* Si0.5Ge0.5(100)-(2×1) slab with every dimer atom bonded to a single H, etch step (*Ge)SiF3 + HF(g) + H2O(g) → *GeH + H2O(g) + SiF4(g) (HF breaking the last Si-Ge back bond, with H2O as the proton's relay; once the site has reacted with 2 HF), one Si at the site coordinated before the step to F at 1.58, 1.59 and 1.59 Å and Ge at 2.37 Å, 1.22 nm² simulation cell: r2SCAN+rVV10 (remark: this method missed its lab check on barriers; a lower path may exist; one random arrangement of the alloy) activation energy Ea, referenced to the adsorbed state 1.04 eV, ETS relative to the separated reactants 0.17 eV, transition-state energy relative to the adsorbed products 2.08 eV
* Nb substituting for one Si atom at a depth of 4.5 Å in Mo/Si-terminated tetragonal MoSi2(110): rev-vdW-DF2 signed vertical distance of Nb above the clean slab's top atoms -4.41 Å, distance of Nb from the ideal lattice position 0.14 Å, distance from the niobium atom to its nearest molybdenum neighbor 2.61 Å, distance from the niobium atom to its nearest silicon neighbor 2.65 Å, Bader charge of the niobium atom 0.87 e, largest shift in a host atom's position 0.15 Å
* HZO (space group Pc), O_i-W_Hf, polar orthorhombic phase, Hf and Zr in alternate (001) planes, charge 0, at a 3-fold site of O, C1 symmetry, local vibrational mode: the 2nd highest of 2, mostly of atoms other than the defect's O: r2SCAN (remark: may lie within the host's longitudinal optical band) mode kinetic energy fraction on O at 2.44 Å from the defect's O 0.37, mode KE fraction on one nearby O 0.18, mode kinetic energy fraction on O at 2.28 Å from the defect's O 0.10, mode kinetic energy fraction on the defect O 0.08, mode kinetic energy fraction on O at 2.72 Å from the defect's O 0.04
* the reaction Rh(EtCp)(chd)* + O* → Rh(chd)* + cyclo[C(CH2CH3)(O)CHCHCHCH]* on Rh(211) precovered with 7.9 O per nm², 1.78 nm² cell, chd: 1,3-cyclohexadiene: r2SCAN+rVV10//rev-vdW-DF2 (remark: the same calculation in rev-vdW-DF2 missed its lab check on clean surfaces' barriers; the surface itself rearranges; the layer rearranges into a higher form than its reference, and a lower one may exist; DFT didn't follow the whole path; the slab's lower magnetic state isn't used; the clean surface's cell may differ in width; the clean surface's value is doubtful; it binds differently on the clean surface) transition-state energy relative to that on the clean surface, both referenced to the gas phase 2.09 eV
* Ru(0001)-(2×2)-O (hcp hollow, 1/4 ML), band of the in-plane vibration of H bonded to three Ru (the lower in wavenumber of 2 such; 2 modes per cell) at the reacting site after the step H2 → H* + H* (H2 dissociates at a bond to H), cell covering 1.0 square nanometres: r2SCAN+rVV10 (remark: such values missed their lab check in r2SCAN+rVV10; the product may have lower forms) intensity-weighted band center in the harmonic approximation 735 cm-1, harmonic frequency ω of the deuterated analog (D for H) 520 cm-1
* Br at the bcc Mo Σ5 (210)[001] symmetric tilt GB, solute coverage of one atom per 0.89 nm²: r2SCAN (remark: not checked against measurements) energy change on moving the solute from a substitutional site in bulk Mo to its most stable site on either fracture surface -6.91 eV
* Os_1 on Hf(0001): transition-state theory on RPBE with PBEsol's prefactor (remark: the same calculation in r2SCAN+rVV10 missed its lab check on barriers; the slab's magnetism may be an artefact) single-path hopping rate in the most favourable direction at 25 °C 3.5e+07 s⁻¹, single-path hopping rate in the most favourable direction at 100 °C 3.4e+08 s⁻¹, single-path hopping rate in the most favourable direction at 250 °C 4.6e+09 s⁻¹, single-path hopping rate in the most favourable direction at 400 °C 2e+10 s⁻¹
* amorphous InGaZnO4 with 6.9 OH per nm², band of the antisymmetric C-H stretch of CH3 bonded to N (the lower in wavenumber of 2 such; 2 modes per cell) at the reacting site before the step O-H* + O-SiMe2(NMe2)* → (O)2SiMe2* + HNMe2 (earlier: SiMe2(NMe2)2 binds at O-H and loses NMe2 as HNMe2), 1.2 nm² cell: rev-vdW-DF2 (remark: one small patch, and a learned potential made the glass) avg. bond length (stretching bonds) 1.106 Å
* zircon-type hafnium silicate, Cu_Si: r2SCAN with HSE06 band edges (remark: less sure for a partly filled d or f shell; the host's gap may be too narrow; this method missed its lab check) (+/0) CTL above the VBM 0.61 eV, (+/0) CTL below the CBM 6.64 eV, (0/−) CTL above the VBM 1.70 eV, (0/−) CTL below the CBM 5.54 eV, (−/2−) CTL above the VBM 3.21 eV, (−/2−) CTL below the CBM 4.03 eV
* α-cristobalite SiO2(101) with a single-silanol density of 4.9 nm⁻², band of the bend of OH bonded to Zr (mixed with the torsion of OH bonded to Si; one mode per cell) at the reacting site after the step Zr-O-H* + HfCl4 → Zr-O-HfCl3* + HCl (earlier: ZrCl4 binds at O-H and loses Cl as HCl, then H2O replaces the grafted group's Cl with OH, releasing HCl (three times)), cell covering 1.6 square nanometres: r2SCAN+rVV10 (remark: such values missed their lab check in r2SCAN+rVV10; the product may have lower forms) wave number (harmonic) 466 cm-1, harmonic frequency ω of the deuterated analog (D for H) 363 cm-1
* the second transition state in the aqueous cleavage of the Si-C bond of Si(OH)3-C2H5 (a cluster model of a low-k film, as made or after a plasma) by HF2⁻, 3 further explicit waters, etchant at 1 mol/L, associative path; at this point: Si-C breaks and H transfer: B3LYP-D4/C-PCM d(Si–C) for the bond to the leaving group 2.085 Å, imaginary frequency (absolute value) 1083 cm-1
* zinc blende GaN with Sr on 8.33% of the cation sites and Si on 8.33% of the cation sites, stress-free, one quasi-random Ga40Sr4Si4N48 cell: LDA (remark: not checked against measurements) a-axis lattice constant 4.508 Å
* 4H-SiC (space group P63mc), Al on Si's site next to B on Si's site, 4H polytype, charge -1, spin 1/2, on the hexagonal site of Si and the quasi-cubic site of Si, about Cs symmetry, nucleus: C with 4 Si at 1.88 to 1.90 Å, 2.94 Å from the atom with the most spin, mean of 2 alike: HSE06 A_iso(¹³C) 15.1 MHz, ¹³C anisotropic hyperfine parameter b (A∥ = a + 2b) 5.11 MHz, Voronoi spin population of the atom 0.046 electrons, PAW-sphere s spin population of the atom 0.003 electrons, p-projected spin magnetization within the atom's PAW sphere 0.027 electrons
* O-doped GaSb (F-43m, 6.25% of Sb sites substituted, 1.1×10²¹ cm⁻³), periodic array of neutral dopants, at the undoped r2SCAN+rVV10 lattice, a competing form, site symmetry -43m: r2SCAN (remark: not checked against measurements) E_rel vs. the preferred configuration of 3m site symmetry 0.11 eV, average first-shell distance around oxygen 2.184 Å, distance of O from the ideal lattice position 0.00 Å
* wurtzite aluminum nitride, V_N-B_Al, charge +2, spin 1/2, about Cs symmetry, nucleus: N with 4 Al at 1.83 to 1.93 Å, 3.12 Å from the atom with the most spin, mean of 2 alike: r2SCAN on HSE06 geometries quadrupolar coupling constant CQ for nitrogen-14 0.42 MHz, Voronoi spin population of the atom 0.029 electrons
* O dangling bond (backed by one Al) with added H near the interface of amorphous Al2O3 on monolayer WSe2, 1.0 Å into the a-Al2O3 from interface 2: HSE06+D3(BJ) (remark: one site in one model; a nearby site is lower; a lower state of another sort isn't counted; includes a wider rearrangement of the stack; the defect moves or rebonds away from this site; a lower structure may be missing; not checked against measurements) binding energy (positive if bound) relative to a free H atom, Fermi level at the VBM of monolayer WSe2 4.86 eV, energy to remove the bound H as a free atom, with EF at mid-gap in monolayer WSe2 3.98 eV, ΔEb (positive if bound) vs. a free H atom, EF = Ec of monolayer WSe2 3.11 eV